1. Zr₇Pb₃C₄H₄ (space group R3̄m): DFT-PBEsol total magnetic moment per atom 0.0 μB/atom